Crystal	System	Functional	Minimum Zr–O bond length [Å]	Longest Zr-O bond distance [Å]	Surface–adsorbate Zr–N bond length [Å]
clean monoclinic ZrO2(-111) slab	surface Zr atom (bonded to 6 O, and to N of the adsorbate; 1.1 Å below the adsorbate-free surface's top heavy atom) beside intact adsorbed NH3, adsorption density 0.75 nm⁻²	r2SCAN+rVV10	2.09	2.31	2.38